{"compound": "TiN (titanium(III) nitride)", "space_group": "Fm-3m, no. 225", "system": "bound I–vacancy pair, with the vacancy on the N site,, iodine with 6 Ti and 12 N in its coordination shell", "method": "RPBE on rescaled r2SCAN geometries", "remark": "not checked against measurements; the small cell strains the interstitial, raising its energy; the small cell strains the trapped impurity, raising its energy", "binding energy of interstitial iodine to the vacancy excluding ZPE (positive for attraction) [eV]": 5.81, "Eb(I–vacancy) for interstitial I (positive = bound, incl. r²SCAN ZPE) [eV]": 5.81}
{"compound": "CuAl2 (copper dialuminide)", "space_group": "I4/mcm, no. 140", "system": "bound I–vacancy pair, with the vacancy on the Al site,, iodine with 4 Cu and 11 Al in its coordination shell", "method": "RPBE on rescaled r2SCAN geometries", "remark": "not checked against measurements; the small cell strains the interstitial, raising its energy", "binding energy of interstitial iodine to the vacancy excluding ZPE (positive for attraction) [eV]": 2.79, "Eb(I–vacancy) for interstitial I (positive = bound, incl. r²SCAN ZPE) [eV]": 2.79}